First-principles data

As3B5PSb (R3m), (11-20) face, 3.4 Å film
functional: MS-PBEl
calculated direct gap E_g,dir: 1.688 eV